Computed values

Calculations on a Ga atom (bonded to 4 O; 3.67 Å from the defect) at an O vacancy (charge +2; the missing O was bonded to 3 Ga; nearest metals Ga at 1.9 Å, Ga at 1.9 Å, Ga at 2.0 Å, Ga at 3.5 Å and Ga at 3.6 Å) in amorphous InGaO_x (In/Ga = 1/5) with HSE06 on r2SCAN geometries (remark: such values missed their lab check; a learned potential made the glass) yield a ⁷¹Ga quadrupolar coupling constant C_Q of 13.2 MHz.

With r2SCAN meta-GGA, we obtain for a Ga atom (bonded to 4 O; to 5 O without the defect; 2.42 Å from the defect) at an O vacancy (charge +2; the missing O was bonded to 3 In and 1 Ga; nearest metals In at 2.3 Å, In at 2.4 Å, Ga at 2.4 Å, In at 2.5 Å and Ga at 3.7 Å) in amorphous In-Ga-Zn-O (In:Ga:Zn = 3:2:1) (remark: such values missed their lab check; a learned potential made the glass) a ⁷¹Ga quadrupolar coupling constant C_Q of 17.5 MHz and an asymmetry parameter of the nuclear quadrupole interaction of 0.62.

With HSE06 on r2SCAN geometries, we obtain for a Ga atom (bonded to 4 O at 1.82 to 1.86 Å) (the 2nd highest in coupling of 3 such) in amorphous GaZnO_x (Ga/Zn = 5/1) (pristine, quenched model 3) (remark: such values missed their lab check; a learned potential made the glass; the sign means little, as η is near 1) a ⁷¹Ga quadrupolar coupling constant C_Q of 15.1 MHz.

Calculations on a Ga atom (bonded to 4 O; to 5 O without the defect; 2.29 Å from the defect) at an O vacancy (charge 0; the missing O was bonded to 3 Ga; nearest metals Ga at 1.4 Å, Ga at 1.6 Å, Ga at 2.3 Å, Ga at 3.1 Å and Ga at 3.6 Å) in amorphous Ga2O3 with r2SCAN meta-GGA (remark: such values missed their lab check; a learned potential made the glass) yield a ⁷¹Ga quadrupolar coupling constant C_Q of 19.2 MHz and an asymmetry parameter of the nuclear quadrupole interaction of 0.52.